Simulation summary

[DFT (r2SCAN)] ordered K1.5Na0.5ThO3 (C2/c, No. 15): phonon contribution to the Helmholtz free energy (T = 50 K) = 42 meV atom⁻¹, phonon contribution to the Helmholtz free energy (T = 100 K) = 39 meV atom⁻¹, phonon contribution to the Helmholtz free energy (T = 200 K) = 24 meV atom⁻¹, phonon contribution to the Helmholtz free energy (T = 298 K) = -1 meV atom⁻¹, phonon contribution to the Helmholtz free energy (T = 600 K) = -118 meV atom⁻¹, phonon contribution to the Helmholtz free energy (T = 1000 K) = -332 meV atom⁻¹
[DFT (r2SCAN)] CuMnCr4S8 (F-43m, No. 216): phonon contribution to the Helmholtz free energy (T = 50 K) = 44 meV atom⁻¹, phonon contribution to the Helmholtz free energy (T = 100 K) = 42 meV atom⁻¹, phonon contribution to the Helmholtz free energy (T = 200 K) = 30 meV atom⁻¹, phonon contribution to the Helmholtz free energy (T = 298 K) = 8 meV atom⁻¹, phonon contribution to the Helmholtz free energy (T = 600 K) = -99 meV atom⁻¹, phonon contribution to the Helmholtz free energy (T = 1000 K) = -299 meV atom⁻¹
[r2SCAN+rVV10] CsAgO (I4/mmm, No. 139): phonon contribution to the Helmholtz free energy (T = 50 K) = 32 meV atom⁻¹, phonon contribution to the Helmholtz free energy (T = 100 K) = 25 meV atom⁻¹, phonon contribution to the Helmholtz free energy (T = 200 K) = -1 meV atom⁻¹, phonon contribution to the Helmholtz free energy (T = 298 K) = -38 meV atom⁻¹, phonon contribution to the Helmholtz free energy (T = 600 K) = -191 meV atom⁻¹, phonon contribution to the Helmholtz free energy (T = 1000 K) = -453 meV atom⁻¹
[r2SCAN+U] Mn4Ta2O9 (P-3c1, No. 165): phonon contribution to the Helmholtz free energy (T = 50 K) = 61 meV atom⁻¹, phonon contribution to the Helmholtz free energy (T = 100 K) = 60 meV atom⁻¹, phonon contribution to the Helmholtz free energy (T = 200 K) = 50 meV atom⁻¹, phonon contribution to the Helmholtz free energy (T = 298 K) = 32 meV atom⁻¹, phonon contribution to the Helmholtz free energy (T = 600 K) = -60 meV atom⁻¹, phonon contribution to the Helmholtz free energy (T = 1000 K) = -237 meV atom⁻¹
[r2SCAN+rVV10] Bi3ScS6 (P21/m, No. 11): phonon contribution to the Helmholtz free energy (T = 50 K) = 30 meV atom⁻¹, phonon contribution to the Helmholtz free energy (T = 100 K) = 25 meV atom⁻¹, phonon contribution to the Helmholtz free energy (T = 200 K) = 4 meV atom⁻¹, phonon contribution to the Helmholtz free energy (T = 298 K) = -28 meV atom⁻¹, phonon contribution to the Helmholtz free energy (T = 600 K) = -170 meV atom⁻¹, phonon contribution to the Helmholtz free energy (T = 1000 K) = -416 meV atom⁻¹
[DFT (r2SCAN)] MgIn2F8 (C2/m): phonon contribution to the Helmholtz free energy (T = 50 K) = 53 meV atom⁻¹, phonon contribution to the Helmholtz free energy (T = 100 K) = 51 meV atom⁻¹, phonon contribution to the Helmholtz free energy (T = 200 K) = 39 meV atom⁻¹, phonon contribution to the Helmholtz free energy (T = 298 K) = 19 meV atom⁻¹, phonon contribution to the Helmholtz free energy (T = 600 K) = -81 meV atom⁻¹, phonon contribution to the Helmholtz free energy (T = 1000 K) = -272 meV atom⁻¹
[DFT (r2SCAN)] γ-Nb4N3 (I4/mmm, No. 139): phonon contribution to the Helmholtz free energy (T = 50 K) = 60 meV atom⁻¹, phonon contribution to the Helmholtz free energy (T = 100 K) = 59 meV atom⁻¹, phonon contribution to the Helmholtz free energy (T = 200 K) = 48 meV atom⁻¹, phonon contribution to the Helmholtz free energy (T = 298 K) = 30 meV atom⁻¹, phonon contribution to the Helmholtz free energy (T = 600 K) = -64 meV atom⁻¹, phonon contribution to the Helmholtz free energy (T = 1000 K) = -244 meV atom⁻¹
[DFT (r2SCAN)] SrPd3O4 (Pm-3n, No. 223): phonon contribution to the Helmholtz free energy (T = 50 K) = 58 meV atom⁻¹, phonon contribution to the Helmholtz free energy (T = 100 K) = 57 meV atom⁻¹, phonon contribution to the Helmholtz free energy (T = 200 K) = 47 meV atom⁻¹, phonon contribution to the Helmholtz free energy (T = 298 K) = 29 meV atom⁻¹, phonon contribution to the Helmholtz free energy (T = 600 K) = -64 meV atom⁻¹, phonon contribution to the Helmholtz free energy (T = 1000 K) = -243 meV atom⁻¹
[DFT (r2SCAN)] CaAuAs (P63/mmc, No. 194): phonon contribution to the Helmholtz free energy (T = 50 K) = 21 meV atom⁻¹, phonon contribution to the Helmholtz free energy (T = 100 K) = 15 meV atom⁻¹, phonon contribution to the Helmholtz free energy (T = 200 K) = -12 meV atom⁻¹, phonon contribution to the Helmholtz free energy (T = 298 K) = -51 meV atom⁻¹, phonon contribution to the Helmholtz free energy (T = 600 K) = -213 meV atom⁻¹, phonon contribution to the Helmholtz free energy (T = 1000 K) = -488 meV atom⁻¹
[r2SCAN+U] Mn2FeCr3O8 (R-3m): phonon contribution to the Helmholtz free energy (T = 50 K) = 71 meV atom⁻¹, phonon contribution to the Helmholtz free energy (T = 100 K) = 70 meV atom⁻¹, phonon contribution to the Helmholtz free energy (T = 200 K) = 64 meV atom⁻¹, phonon contribution to the Helmholtz free energy (T = 298 K) = 50 meV atom⁻¹, phonon contribution to the Helmholtz free energy (T = 600 K) = -26 meV atom⁻¹, phonon contribution to the Helmholtz free energy (T = 1000 K) = -181 meV atom⁻¹
[r2SCAN+rVV10] SiSeS (Ima2, No. 46): phonon contribution to the Helmholtz free energy (T = 50 K) = 47 meV atom⁻¹, phonon contribution to the Helmholtz free energy (T = 100 K) = 43 meV atom⁻¹, phonon contribution to the Helmholtz free energy (T = 200 K) = 25 meV atom⁻¹, phonon contribution to the Helmholtz free energy (T = 298 K) = -1 meV atom⁻¹, phonon contribution to the Helmholtz free energy (T = 600 K) = -122 meV atom⁻¹, phonon contribution to the Helmholtz free energy (T = 1000 K) = -339 meV atom⁻¹
[DFT (r2SCAN)] Fe2Si (P-3m1, No. 164): phonon contribution to the Helmholtz free energy (T = 50 K) = 52 meV atom⁻¹, phonon contribution to the Helmholtz free energy (T = 100 K) = 51 meV atom⁻¹, phonon contribution to the Helmholtz free energy (T = 200 K) = 43 meV atom⁻¹, phonon contribution to the Helmholtz free energy (T = 298 K) = 26 meV atom⁻¹, phonon contribution to the Helmholtz free energy (T = 600 K) = -65 meV atom⁻¹, phonon contribution to the Helmholtz free energy (T = 1000 K) = -245 meV atom⁻¹
[DFT (r2SCAN)] Ag2PO3F (C2/c, No. 15): phonon contribution to the Helmholtz free energy (T = 50 K) = 66 meV atom⁻¹, phonon contribution to the Helmholtz free energy (T = 100 K) = 61 meV atom⁻¹, phonon contribution to the Helmholtz free energy (T = 200 K) = 44 meV atom⁻¹, phonon contribution to the Helmholtz free energy (T = 298 K) = 18 meV atom⁻¹, phonon contribution to the Helmholtz free energy (T = 600 K) = -97 meV atom⁻¹, phonon contribution to the Helmholtz free energy (T = 1000 K) = -303 meV atom⁻¹
[DFT (r2SCAN)] ZnInRhO4 (Imma): phonon contribution to the Helmholtz free energy (T = 50 K) = 65 meV atom⁻¹, phonon contribution to the Helmholtz free energy (T = 100 K) = 64 meV atom⁻¹, phonon contribution to the Helmholtz free energy (T = 200 K) = 55 meV atom⁻¹, phonon contribution to the Helmholtz free energy (T = 298 K) = 39 meV atom⁻¹, phonon contribution to the Helmholtz free energy (T = 600 K) = -46 meV atom⁻¹, phonon contribution to the Helmholtz free energy (T = 1000 K) = -215 meV atom⁻¹
[DFT (r2SCAN)] BiIrO4 (C2/c): phonon contribution to the Helmholtz free energy (T = 50 K) = 62 meV atom⁻¹, phonon contribution to the Helmholtz free energy (T = 100 K) = 60 meV atom⁻¹, phonon contribution to the Helmholtz free energy (T = 200 K) = 49 meV atom⁻¹, phonon contribution to the Helmholtz free energy (T = 298 K) = 31 meV atom⁻¹, phonon contribution to the Helmholtz free energy (T = 600 K) = -63 meV atom⁻¹, phonon contribution to the Helmholtz free energy (T = 1000 K) = -244 meV atom⁻¹
[r2SCAN+U] Co2AlO4 (Imma, No. 74): phonon contribution to the Helmholtz free energy (T = 50 K) = 82 meV atom⁻¹, phonon contribution to the Helmholtz free energy (T = 100 K) = 82 meV atom⁻¹, phonon contribution to the Helmholtz free energy (T = 200 K) = 77 meV atom⁻¹, phonon contribution to the Helmholtz free energy (T = 298 K) = 67 meV atom⁻¹, phonon contribution to the Helmholtz free energy (T = 600 K) = 1 meV atom⁻¹, phonon contribution to the Helmholtz free energy (T = 1000 K) = -138 meV atom⁻¹
[r2SCAN+rVV10] Tb7MnI12 (R-3, No. 148): phonon contribution to the Helmholtz free energy (T = 50 K) = 15 meV atom⁻¹, phonon contribution to the Helmholtz free energy (T = 100 K) = 6 meV atom⁻¹, phonon contribution to the Helmholtz free energy (T = 200 K) = -27 meV atom⁻¹, phonon contribution to the Helmholtz free energy (T = 298 K) = -71 meV atom⁻¹, phonon contribution to the Helmholtz free energy (T = 600 K) = -253 meV atom⁻¹, phonon contribution to the Helmholtz free energy (T = 1000 K) = -555 meV atom⁻¹
[DFT (r2SCAN)] La3BeVS7 (P63, No. 173): phonon contribution to the Helmholtz free energy (T = 50 K) = 39 meV atom⁻¹, phonon contribution to the Helmholtz free energy (T = 100 K) = 36 meV atom⁻¹, phonon contribution to the Helmholtz free energy (T = 200 K) = 20 meV atom⁻¹, phonon contribution to the Helmholtz free energy (T = 298 K) = -6 meV atom⁻¹, phonon contribution to the Helmholtz free energy (T = 600 K) = -127 meV atom⁻¹, phonon contribution to the Helmholtz free energy (T = 1000 K) = -347 meV atom⁻¹
[DFT (r2SCAN)] Li5AlS4 (P21/m, No. 11): phonon contribution to the Helmholtz free energy (T = 50 K) = 50 meV atom⁻¹, phonon contribution to the Helmholtz free energy (T = 100 K) = 49 meV atom⁻¹, phonon contribution to the Helmholtz free energy (T = 200 K) = 38 meV atom⁻¹, phonon contribution to the Helmholtz free energy (T = 298 K) = 18 meV atom⁻¹, phonon contribution to the Helmholtz free energy (T = 600 K) = -82 meV atom⁻¹, phonon contribution to the Helmholtz free energy (T = 1000 K) = -272 meV atom⁻¹
[DFT (r2SCAN)] Bi3Al5S12 (Ia-3d): phonon contribution to the Helmholtz free energy (T = 50 K) = 42 meV atom⁻¹, phonon contribution to the Helmholtz free energy (T = 100 K) = 38 meV atom⁻¹, phonon contribution to the Helmholtz free energy (T = 200 K) = 22 meV atom⁻¹, phonon contribution to the Helmholtz free energy (T = 298 K) = -3 meV atom⁻¹, phonon contribution to the Helmholtz free energy (T = 600 K) = -123 meV atom⁻¹, phonon contribution to the Helmholtz free energy (T = 1000 K) = -339 meV atom⁻¹
[r2SCAN+rVV10] ordered In0.75Ga0.25Sb (I-42m, No. 121): phonon contribution to the Helmholtz free energy (T = 50 K) = 22 meV atom⁻¹, phonon contribution to the Helmholtz free energy (T = 100 K) = 15 meV atom⁻¹, phonon contribution to the Helmholtz free energy (T = 200 K) = -12 meV atom⁻¹, phonon contribution to the Helmholtz free energy (T = 298 K) = -51 meV atom⁻¹, phonon contribution to the Helmholtz free energy (T = 600 K) = -213 meV atom⁻¹, phonon contribution to the Helmholtz free energy (T = 1000 K) = -487 meV atom⁻¹
[r2SCAN+rVV10] ordered Sr0.5Ca0.5Te2 (P4/nbm, No. 125): phonon contribution to the Helmholtz free energy (T = 50 K) = 18 meV atom⁻¹, phonon contribution to the Helmholtz free energy (T = 100 K) = 11 meV atom⁻¹, phonon contribution to the Helmholtz free energy (T = 200 K) = -19 meV atom⁻¹, phonon contribution to the Helmholtz free energy (T = 298 K) = -60 meV atom⁻¹, phonon contribution to the Helmholtz free energy (T = 600 K) = -231 meV atom⁻¹, phonon contribution to the Helmholtz free energy (T = 1000 K) = -517 meV atom⁻¹
[r2SCAN+U] MnOF (Imma, No. 74): phonon contribution to the Helmholtz free energy (T = 50 K) = 63 meV atom⁻¹, phonon contribution to the Helmholtz free energy (T = 100 K) = 61 meV atom⁻¹, phonon contribution to the Helmholtz free energy (T = 200 K) = 52 meV atom⁻¹, phonon contribution to the Helmholtz free energy (T = 298 K) = 35 meV atom⁻¹, phonon contribution to the Helmholtz free energy (T = 600 K) = -54 meV atom⁻¹, phonon contribution to the Helmholtz free energy (T = 1000 K) = -228 meV atom⁻¹
[DFT (r2SCAN)] ordered Mg0.5Zn0.5SiO3 (C2/c, No. 15): phonon contribution to the Helmholtz free energy (T = 50 K) = 89 meV atom⁻¹, phonon contribution to the Helmholtz free energy (T = 100 K) = 88 meV atom⁻¹, phonon contribution to the Helmholtz free energy (T = 200 K) = 82 meV atom⁻¹, phonon contribution to the Helmholtz free energy (T = 298 K) = 70 meV atom⁻¹, phonon contribution to the Helmholtz free energy (T = 600 K) = 0.0 meV atom⁻¹, phonon contribution to the Helmholtz free energy (T = 1000 K) = -144 meV atom⁻¹
[DFT (r2SCAN)] BaIn2Si3O10 (P21/m): phonon contribution to the Helmholtz free energy (T = 50 K) = 83 meV atom⁻¹, phonon contribution to the Helmholtz free energy (T = 100 K) = 81 meV atom⁻¹, phonon contribution to the Helmholtz free energy (T = 200 K) = 73 meV atom⁻¹, phonon contribution to the Helmholtz free energy (T = 298 K) = 58 meV atom⁻¹, phonon contribution to the Helmholtz free energy (T = 600 K) = -22 meV atom⁻¹, phonon contribution to the Helmholtz free energy (T = 1000 K) = -179 meV atom⁻¹
[DFT (r2SCAN)] BaLaCuS3 (Pnma, No. 62): phonon contribution to the Helmholtz free energy (T = 50 K) = 29 meV atom⁻¹, phonon contribution to the Helmholtz free energy (T = 100 K) = 25 meV atom⁻¹, phonon contribution to the Helmholtz free energy (T = 200 K) = 4 meV atom⁻¹, phonon contribution to the Helmholtz free energy (T = 298 K) = -27 meV atom⁻¹, phonon contribution to the Helmholtz free energy (T = 600 K) = -166 meV atom⁻¹, phonon contribution to the Helmholtz free energy (T = 1000 K) = -411 meV atom⁻¹
[r2SCAN+U] AgZnFeF6 (P-31c, No. 163): phonon contribution to the Helmholtz free energy (T = 50 K) = 46 meV atom⁻¹, phonon contribution to the Helmholtz free energy (T = 100 K) = 42 meV atom⁻¹, phonon contribution to the Helmholtz free energy (T = 200 K) = 27 meV atom⁻¹, phonon contribution to the Helmholtz free energy (T = 298 K) = 2 meV atom⁻¹, phonon contribution to the Helmholtz free energy (T = 600 K) = -113 meV atom⁻¹, phonon contribution to the Helmholtz free energy (T = 1000 K) = -323 meV atom⁻¹
[DFT (r2SCAN)] HfP2 (Pnma): phonon contribution to the Helmholtz free energy (T = 50 K) = 44 meV atom⁻¹, phonon contribution to the Helmholtz free energy (T = 100 K) = 41 meV atom⁻¹, phonon contribution to the Helmholtz free energy (T = 200 K) = 29 meV atom⁻¹, phonon contribution to the Helmholtz free energy (T = 298 K) = 7 meV atom⁻¹, phonon contribution to the Helmholtz free energy (T = 600 K) = -102 meV atom⁻¹, phonon contribution to the Helmholtz free energy (T = 1000 K) = -305 meV atom⁻¹
[r2SCAN+rVV10] K5CuPoO2 (P4/mmm, No. 123): phonon contribution to the Helmholtz free energy (T = 50 K) = 30 meV atom⁻¹, phonon contribution to the Helmholtz free energy (T = 100 K) = 24 meV atom⁻¹, phonon contribution to the Helmholtz free energy (T = 200 K) = 0.0 meV atom⁻¹, phonon contribution to the Helmholtz free energy (T = 298 K) = -34 meV atom⁻¹, phonon contribution to the Helmholtz free energy (T = 600 K) = -183 meV atom⁻¹, phonon contribution to the Helmholtz free energy (T = 1000 K) = -439 meV atom⁻¹
[r2SCAN+rVV10] Ba2YS3 (C2/m, No. 12): phonon contribution to the Helmholtz free energy (T = 50 K) = 29 meV atom⁻¹, phonon contribution to the Helmholtz free energy (T = 100 K) = 25 meV atom⁻¹, phonon contribution to the Helmholtz free energy (T = 200 K) = 5 meV atom⁻¹, phonon contribution to the Helmholtz free energy (T = 298 K) = -27 meV atom⁻¹, phonon contribution to the Helmholtz free energy (T = 600 K) = -165 meV atom⁻¹, phonon contribution to the Helmholtz free energy (T = 1000 K) = -409 meV atom⁻¹
[r2SCAN+U] BaMn(SO4)2 (R-3, No. 148): phonon contribution to the Helmholtz free energy (T = 50 K) = 87 meV atom⁻¹, phonon contribution to the Helmholtz free energy (T = 100 K) = 85 meV atom⁻¹, phonon contribution to the Helmholtz free energy (T = 200 K) = 75 meV atom⁻¹, phonon contribution to the Helmholtz free energy (T = 298 K) = 57 meV atom⁻¹, phonon contribution to the Helmholtz free energy (T = 600 K) = -27 meV atom⁻¹, phonon contribution to the Helmholtz free energy (T = 1000 K) = -191 meV atom⁻¹
[DFT (r2SCAN)] ScRhF6 (R-3, No. 148): phonon contribution to the Helmholtz free energy (T = 50 K) = 57 meV atom⁻¹, phonon contribution to the Helmholtz free energy (T = 100 K) = 55 meV atom⁻¹, phonon contribution to the Helmholtz free energy (T = 200 K) = 45 meV atom⁻¹, phonon contribution to the Helmholtz free energy (T = 298 K) = 26 meV atom⁻¹, phonon contribution to the Helmholtz free energy (T = 600 K) = -70 meV atom⁻¹, phonon contribution to the Helmholtz free energy (T = 1000 K) = -254 meV atom⁻¹